Calculated properties

Ta2CuAl3 [R-3m] by GGA-PBEsol -> B_0 173 GPa
Ge5SSe3Te [#107] by GGA-PBEsol -> ΔH_f -0.20 eV/atom